Within PBEsol+SOC, orthorhombic Gd2GeNi2Si5 in Amm2 is found to have a computed band gap of 0.00 eV.
tetragonal Co4Cu4MnNiPt2 in I4/mmm was studied in WC, where its computed band gap equals 0.00 eV.
monoclinic Lu4SSe5 in Pm was studied in DD-RSH-CAM, where its computed band gap equals 2.79 eV.
Within HISS, Ti2CO in I41/amd is found to have a computed band gap of 0.00 eV.
cubic IrSiTa in F-43m (under biaxial strain of -2.25% in the (001) plane) was studied in hybrid DFT (HSE06), where its computed band gap equals 1.05 eV.
tetragonal Ba2FHI2 in P-4m2 was studied in hybrid DFT (HSE06), where its computed band gap equals 4.45 eV.
Al5N4P in Imm2 was studied in DFT (r2SCAN), where its computed band gap equals 0.00 eV.
Within rVV10, orthorhombic AsGeSe in Pnna is found to have a computed band gap of 1.05 eV.
Within hybrid DFT (HSE06), orthorhombic AlAs2Ga3P2 in Pmm2 (0.5 GPa) is found to have a computed band gap of 1.88 eV.
monoclinic Mg2Na2SnTe4 in C2/m was studied in DFT (r2SCAN), where its computed band gap equals 0.96 eV.
Within hybrid DFT (HSE06), tetragonal HfIr2Sc in P4/mmm is found to have a computed band gap of 0.00 eV.
Within HISS, rhombohedral Mg2Pb2S5Sn in R3m (uniaxially strained by -2.4% along [0001]) is found to have a computed band gap of 1.08 eV.
Within evGW@r2SCAN, hexagonal lithium niobite (LiNbO2) in P6_3/mmc is found to have a computed band gap of 2.72 eV.
Within DFT (r2SCAN), monoclinic ClN3Sn in P2_1/m is found to have a computed band gap of 2.65 eV.
Al3InAs4 in P-43m (at 6 GPa) was studied in r2SCAN0, where its computed band gap equals 2.96 eV.
hexagonal Ca5Mg in P-6m2 was studied in DFT (r2SCAN), where its computed band gap equals 0.00 eV.
trigonal Pt2Se6Zr in P-3m1 was studied in HSE06+D3(BJ), where its computed band gap equals 0.00 eV.
Within B3PW91, orthorhombic copper thiophosphate (Cu3PS4) in Pmn2_1 (under biaxial strain of -1% in the (010) plane) is found to have a computed band gap of 2.66 eV.
TaRh2 in Cmcm (on the lattice of TaPt2) was studied in PBEsol+DMFT, where its computed band gap equals 0.00 eV.
tetragonal Pt4Ta3V in I4/mmm was studied in hybrid DFT (HSE06), where its computed band gap equals 0.00 eV.
Within r2SCAN+D4, triclinic Bi2O8Sb4Se in P-1 is found to have a computed band gap of 1.83 eV.
tetragonal AsMgRb in P4/nmm (lattice fixed to that of RbMgP) was studied in SCAN, where its computed band gap equals 1.86 eV.
tetragonal Cl4Cs2F2Ge in I4/mmm (under biaxial strain of +3% in the (001) plane) was studied in hybrid DFT (HSE06), where its computed band gap equals 4.74 eV.
Within DFT (LDA), orthorhombic BiCsNa2 in Pmmn is found to have a computed band gap of 0.00 eV.